Computed values

crystal, symmetry, system, theory, remark, result
Hf2Te3, R-3, "Br substituting for Te, 1 in 18", HSEsol, -, average DOS within approximately ±0.4 eV of the Fermi level 0.365 states/eV per atom
Pd4NiIr4, Imm2, -, hybrid DFT (HSE06), -, average DOS within approximately ±0.4 eV of the Fermi level 0.912 states/eV per atom; mixing energy relative to Ir4Ni5 and Ir4Pd5 in the I4/mmm structure 13.71 meV atom⁻¹
Ni4Pd6RuFe, C2/m, -, hybrid DFT (HSE06), -, average DOS within approximately ±0.4 eV of the Fermi level 0.364 states/eV per atom; spin polarisation in the vicinity of the Fermi level -47.16 %; largest single-site spin moment (m_max) 3.704 μ_B
In2Pt3, P63/mmc, "Lu_In (site 1 of 3), 1/16 substitution", HISS, -, average DOS within approximately ±0.4 eV of the Fermi level 0.146 states/eV per atom
TaNi6Ga, P4/mmm, "W substituting for Ta, 1 in 4", DFT (r2SCAN), "doubtful: the average over energy may be far from the value at the Fermi level itself, and can even change the other way", average DOS within approximately ±0.4 eV of the Fermi level 0.425 states/eV per atom
Al2Au4YMg, R-3m, -, DFT (LDA), -, average DOS within approximately ±0.4 eV of the Fermi level 0.377 states/eV per atom
AlCoIrMg, F-43m, "Zn_Co, 1/8 substitution", PBEsol+SOC, -, average DOS within approximately ±0.4 eV of the Fermi level 0.598 states/eV per atom; total magnetic moment per cell 0.498 μ_B; largest single-site spin moment (m_max) 0.510 μ_B; largest orbital moment magnitude on any atom 0.008 μ_B
Sc4MgC2S, P-6m2, "V_Sc^{0} (6-fold site), 32-atom simulation cell", rev-vdW-DF2, -, average DOS within approximately ±0.4 eV of the Fermi level 0.386 states/eV per atom
Al5Ga3N7As, Cm, "V_N^{0} (site 1 of 7), 32-atom simulation cell", HISS+SOC, -, average DOS within approximately ±0.4 eV of the Fermi level 0.069 states/eV per atom
Ni, Fm-3m, "W substituting for Ni, 3.7% W", DFT (r2SCAN), -, average DOS within approximately ±0.4 eV of the Fermi level 1.124 states/eV per atom; spin polarisation in the vicinity of the Fermi level -67.89 %; total magnetic moment per cell 16.45 μ_B; largest single-site spin moment (m_max) 0.852 μ_B
A15 AuNb3, -, "Zr_Au, 12.5% Zr doping", DFT (r2SCAN), -, average DOS within approximately ±0.4 eV of the Fermi level 1.083 states/eV per atom
In3Hf10Sb3, P-62m, "Sn_In, 1/6 substitution", SCAN+rVV10, -, average DOS within approximately ±0.4 eV of the Fermi level 0.605 states/eV per atom
Ca2Ir3AuGe4, P-4m2, -, DFT-PBEsol, -, average DOS within approximately ±0.4 eV of the Fermi level 0.548 states/eV per atom
ordered Sr0.5Ca0.5Mg4Ge3, I4/mmm, -, rVV10, -, average DOS within approximately ±0.4 eV of the Fermi level 0.208 states/eV per atom
CdO, Fm-3m, "Lu substituting for Cd, 25% Lu", AM05, -, average DOS within approximately ±0.4 eV of the Fermi level 0.104 states/eV per atom
4Hb-TaS2, -, "As_S (site 1 of 2), 1/24 substitution", rVV10, -, average DOS within approximately ±0.4 eV of the Fermi level 0.532 states/eV per atom